DFT results

melt-quenched amorphous Ge16S84 was studied in r²SCAN+D3 (remark: a learned potential made the glass), where its energy of formation equals -0.0974 eV atom⁻¹. Within r²SCAN+D3, melt-quenched amorphous Ge7As27Te66 (remark: a learned potential made the glass) is found to have an energy of formation of 0.100 eV atom⁻¹. Within r²SCAN+D3, melt-quenched amorphous Ge18Si10S72 (remark: a learned potential made the glass) is found to have an energy of formation of -0.333 eV atom⁻¹. melt-quenched amorphous Ge11.5Sb24Se38.1S26.4 was studied in r²SCAN+D3 (remark: a learned potential made the glass), where its energy of formation equals -0.208 eV atom⁻¹.